Calculated properties

## GaBN2 (P-4m2, no. 115)
MACE-MPA-0 (machine-learned potential) results
remark: without LO-TO splitting
top zone-centre optical mode: 873 cm-1

## C38H40Cl6N6O2S2 (P-1, no. 2), at a pressure of 2 GPa
HSE06+D3(BJ) results
remark: doubtful: the cell isn't fully relaxed; without LO-TO splitting
top zone-centre optical mode: 3227 cm-1

## PdPt3Si8 (Pm-3m, no. 221)
SevenNet-l3i5 (machine-learned potential) results
remark: without LO-TO splitting
top zone-centre optical mode: 333 cm-1

## WMoS3Se, sheet
Stillinger-Weber (force field) results
remark: without LO-TO splitting
top zone-centre optical mode: 490 cm-1

## C6H14As4O4Te2 (P-1, no. 2)
rVV10 results
remark: without LO-TO splitting
top zone-centre optical mode: 3095 cm-1

## Ca2BiTaO6 (C2/m, no. 12)
DFT (PBEsol) results
remark: without LO-TO splitting
top zone-centre optical mode: 749 cm-1

## Ta2Ir (I4/mmm, no. 139)
DFT (PBEsol) results
remark: without LO-TO splitting
top zone-centre optical mode: 171 cm-1

## Zr3MoCo2Cu2 (P4mm)
DFT (PBEsol) results
remark: without LO-TO splitting
top zone-centre optical mode: 244 cm-1